Simulation summary

DFT-r2SCAN gives the (116) face of Rh₂ThSi₂ (space group I4/mmm, #139) a work function of 3.8 eV.
DFT-r2SCAN predicts that the (202̄1) face of Au₂Pd₃Ba (space group P6/mmm, #191) has a work function of 3.8 eV.
DFT-r2SCAN predicts that the (103) face of Ga₂Y₄O (space group I4/mmm, #139) has a work function of 2.6 eV.
DFT-r2SCAN predicts that the (105) face of Os₂Ta₂Tb (space group I4/mmm, #139) has a work function of 3.5 eV.
r²SCAN+rVV10 gives the (112̄2) face of hcp hafnium metal a work function of 3.8 eV. Measurements on Hf (P63/mmc) find a work function of 3.9 eV (commercially pure, 0.2-3% Zr).
DFT-r2SCAN predicts that the (101) face of Co₂Zr₆N (space group C2/m, #12) has a work function of 3.7 eV.
DFT-r2SCAN predicts that the (211) face of Fe₄ScSi₂ (space group Pnnm, #58) has a work function of 4.3 eV.
DFT-r2SCAN predicts that the (112̄2) face of Sn₃Zr₅Si (space group P6₃/mcm, #193) has a work function of 4.0 eV.